PtNi7 (No. 187), +2.4% equibiaxial strain in (0001), other strain components zero by r2SCAN meta-GGA → mean nearest-neighbour distance 2.526 Å, minimum first-shell distance around Pt 2.569 Å, distance from Pt to its farthest first-shell neighbor 2.569 Å
ScNaSnS4 (No. 74), lattice parameters set to ScAgSnS4 values by HSE06 hybrid DFT → mean nearest-neighbour distance 2.545 Å, average distance from the Na site to its 4 nearest neighbors 2.561 Å
CoPtNi3Al5 (I4mm), +3% biaxial strain in the (001) plane, other dimensions held by r2SCAN meta-GGA → mean nearest-neighbour distance 2.514 Å, minimum first-shell distance around Al 2.488 Å, distance from Al to its farthest first-shell neighbor 2.934 Å
Gd3Pb7 (No. 65), lattice parameters set to Gd3Sn7 values by GGA-PBEsol → mean nearest-neighbour distance 3.105 Å, average distance from the Pb site to its 12 nearest neighbors 3.324 Å
Fe7Co3PdNi3 (No. 99), +3.6% [001]/[100] shear strain by GGA-PBEsol → mean nearest-neighbour distance 2.430 Å, minimum first-shell distance around Pd 2.582 Å, distance from Pd to its farthest first-shell neighbor 2.690 Å
Ti2SiN (No. 166), lattice parameters set to Ti2GeN values by r2SCAN meta-GGA → mean nearest-neighbour distance 2.254 Å, average distance from the Si site to its 12 nearest neighbors 2.886 Å
Rb2CoF4 (No. 139), uniaxially strained by +2% along [110], zero transverse strain by r2SCAN meta-GGA → mean nearest-neighbour distance 2.264 Å, minimum first-shell distance around Rb 2.844 Å, distance from Rb to its farthest first-shell neighbor 2.979 Å
NbCo3Si2 (P4/mmm), on the lattice of NbCo3Ge2 by GGA-PBEsol → mean nearest-neighbour distance 2.442 Å, average distance from the Si site to its 8 nearest neighbors 2.404 Å
FeZn2 (No. 139), magnetic moments in a 120° spiral by GGA-PBEsol → mean nearest-neighbour distance 2.573 Å
Ti2Cu4Ni2B (I4/mmm), on the lattice of Ti2Rh4Ni2B by GGA-PBEsol → mean nearest-neighbour distance 2.152 Å, d_avg (Cu site to first-shell neighbours) 2.055 Å
RuAg2Cu3 (No. 156), +2.4% equibiaxial strain in (0001), other strain components zero by GGA-PBEsol → mean nearest-neighbour distance 2.622 Å, minimum first-shell distance around Ag 2.738 Å, distance from Ag to its farthest first-shell neighbor 2.869 Å
Ba8Sn3GeP8 (No. 1), -2.4% equibiaxial strain in (001), other strain components zero by r2SCAN meta-GGA → mean nearest-neighbour distance 2.715 Å, minimum first-shell distance around P 2.286 Å, distance from P to its farthest first-shell neighbor 2.475 Å
Sr4TiGeO8 (No. 65), lattice parameters set to Sr4SiGeO8 values by r2SCAN meta-GGA → mean nearest-neighbour distance 2.046 Å, average distance from the Ti site to its 6 nearest neighbors 1.932 Å
Hf3TiTa4Si4 (No. 38), uniaxially strained by -3% along [010], zero transverse strain by r2SCAN meta-GGA → mean nearest-neighbour distance 2.657 Å, minimum first-shell distance around Hf 2.676 Å, distance from Hf to its farthest first-shell neighbor 2.768 Å
TiRh4ZnCdAl (P4mm), +3% uniaxial strain along [001], other dimensions held by r2SCAN meta-GGA → mean nearest-neighbour distance 2.657 Å, minimum first-shell distance around Ti 2.642 Å, distance from Ti to its farthest first-shell neighbor 3.305 Å
Ti3Ru3IrPt2Sn3 (Imm2), +2.25% uniaxial strain along [100], other dimensions held by r2SCAN meta-GGA → mean nearest-neighbour distance 2.745 Å, minimum first-shell distance around Ti 2.723 Å, distance from Ti to its farthest first-shell neighbor 2.986 Å
CoMo2Si2 (C2/m), on the lattice of CoTi2Si2 by r2SCAN meta-GGA → mean nearest-neighbour distance 2.358 Å, d_avg (Mo site to first-shell neighbours) 2.690 Å
alpha-tungsten(VI) oxide (No. 129), +2.25% [001]/[100] shear strain by HSE06 hybrid DFT (remark: doubtful: two programs disagree under PBEsol) → mean nearest-neighbour distance 1.816 Å, minimum first-shell distance around W 1.740 Å, distance from W to its farthest first-shell neighbor 2.215 Å
Cu2HgGeSeS2Te (No. 8), lattice parameters set to Cu2HgSiSeS2Te values by r2SCAN meta-GGA → mean nearest-neighbour distance 2.365 Å, average distance from the Ge site to its 4 nearest neighbors 2.368 Å
CdZn3GeO6 (No. 160), lattice parameters set to CdZn3SnO6 values by r2SCAN meta-GGA → mean nearest-neighbour distance 2.006 Å, average distance from the Ge site to its 7 nearest neighbors 2.100 Å
B2S2O9 (C2), +1.5% biaxial strain in the (001) plane, other dimensions held by HSE06+D3 → mean nearest-neighbour distance 1.437 Å, minimum first-shell distance around O 1.375 Å, distance from O to its farthest first-shell neighbor 1.515 Å
As8Te3 (No. 166), -4.5% equibiaxial strain in (0001), other strain components zero by r²SCAN+D3(BJ) → mean nearest-neighbour distance 2.625 Å, minimum first-shell distance around Te 2.742 Å, distance from Te to its farthest first-shell neighbor 2.889 Å
NbSn4S8Se2 (No. 156), +1.5% [11-20]/[0001] shear strain by r²SCAN+rVV10 → mean nearest-neighbour distance 2.569 Å, minimum first-shell distance around Se 2.641 Å, distance from Se to its farthest first-shell neighbor 2.663 Å
LaGe3 (No. 194), lattice parameters set to EuGe3 values by GGA-PBEsol → mean nearest-neighbour distance 2.782 Å, average distance from the La site to its 12 nearest neighbors 3.145 Å
Pb2SO (No. 51), lattice parameters set to Ba2SO values by r2SCAN meta-GGA → mean nearest-neighbour distance 2.608 Å, average distance from the Pb site to its 6 nearest neighbors 3.003 Å
AgPt4Zn3 (No. 139), lattice parameters set to MgPt4Zn3 values by r2SCAN meta-GGA → mean nearest-neighbour distance 2.647 Å, average distance from the Ag site to its 12 nearest neighbors 2.791 Å
HfTi4N5 (No. 139), uniaxially strained by +2.25% along [110], zero transverse strain by r2SCAN meta-GGA → mean nearest-neighbour distance 2.098 Å, minimum first-shell distance around Ti 2.059 Å, distance from Ti to its farthest first-shell neighbor 2.282 Å
CsCrTe2 (R3m), +1% biaxial strain in the (0001) plane, other dimensions held by GGA-PBEsol → mean nearest-neighbour distance 3.002 Å, minimum first-shell distance around Te 2.765 Å, distance from Te to its farthest first-shell neighbor 2.772 Å
Fe4Pd4Pt5 (No. 87), lattice parameters set to Fe4Pd4Ni5 values by GGA-PBEsol → mean nearest-neighbour distance 2.512 Å, average distance from the Pt site to its 12 nearest neighbors 2.588 Å
Nb3PbC (No. 63), lattice parameters set to Nb3SnC values by r2SCAN meta-GGA → mean nearest-neighbour distance 2.323 Å, average distance from the Pb site to its 8 nearest neighbors 2.909 Å
FrK2Ag3Sb2 (No. 166), lattice parameters set to FrRb2Ag3Sb2 values by GGA-PBEsol → mean nearest-neighbour distance 3.119 Å, average distance from the K site to its 14 nearest neighbors 3.822 Å
Pt5Ni2 (I4/mmm), +1.5% uniaxial strain along [110], other dimensions held by GGA-PBEsol → mean nearest-neighbour distance 2.608 Å, minimum first-shell distance around Pt 2.581 Å, distance from Pt to its farthest first-shell neighbor 3.139 Å